1. Sr3NiNb2O9 (P-3m1): r2SCAN+U n-type DOS effective mass 1.1 mₑ, effective conduction band density of states (300 K) 3.1e+19 cm^-3, energy separation to the next conduction band of the same spin 0.12 eV, mh* 1.2 mₑ, density-of-states mass md* for holes 2.9 mₑ, hole effective density of states (Nv) at 300 K 1.2e+20 cm^-3
2. Na9FeMo6O24 (R-3): r2SCAN+U n-type DOS effective mass 18 mₑ, effective conduction band density of states (300 K) 2e+21 cm^-3, energy separation to the next conduction band of the same spin 0.00 eV, opposite-spin CB edge relative to the overall CB minimum 1.38 eV, mh* 19 mₑ, density-of-states mass md* for holes 10 mₑ
3. Co3Sb(PO4)4 (Pm): r2SCAN+U n-type DOS effective mass 23 mₑ, effective conduction band density of states (300 K) 2.8e+21 cm^-3, energy separation to the next conduction band of the same spin 0.11 eV, density-of-states mass md* for holes 17 mₑ, hole effective density of states (Nv) at 300 K 1.8e+21 cm^-3, ΔE to next VB (same spin) 0.11 eV
4. C6H8N4O4 (#9): r2SCAN+rVV10 n-type DOS effective mass 9.9 mₑ, effective conduction band density of states (300 K) 7.9e+20 cm^-3, energy separation between the two lowest conduction bands 0.06 eV, mh* 13 mₑ, density-of-states mass md* for holes 11 mₑ, hole effective density of states (Nv) at 300 K 9.5e+20 cm^-3
5. Sn2MgNa2S6 (#12): r²SCAN n-type DOS effective mass 1.5 mₑ, effective conduction band density of states (300 K) 4.7e+19 cm^-3, energy separation between the two lowest conduction bands 0.57 eV, mh* 0.79 mₑ, density-of-states mass md* for holes 5.2 mₑ, hole effective density of states (Nv) at 300 K 3e+20 cm^-3
6. MoWMg2O6 (#14): r2SCAN+U n-type DOS effective mass 1.0 mₑ, effective conduction band density of states (300 K) 2.7e+19 cm^-3, energy separation to the next conduction band of the same spin 0.26 eV, opposite-spin CB edge relative to the overall CB minimum 0.36 eV, mh* 4.9 mₑ, density-of-states mass md* for holes 3.7 mₑ
7. CdRb2PH (#11): r2SCAN+rVV10 n-type DOS effective mass 0.63 mₑ, effective conduction band density of states (300 K) 1.2e+19 cm^-3, energy separation between the two lowest conduction bands 0.38 eV, mh* 2.4 mₑ, density-of-states mass md* for holes 6.6 mₑ, hole effective density of states (Nv) at 300 K 4.3e+20 cm^-3
8. MoCdLiF6 (#163): r2SCAN+U n-type DOS effective mass 0.38 mₑ, effective conduction band density of states (300 K) 5.8e+18 cm^-3, energy separation to the next conduction band of the same spin 1.23 eV, opposite-spin CB edge relative to the overall CB minimum 0.24 eV, mh* 9.4 mₑ, density-of-states mass md* for holes 7.9 mₑ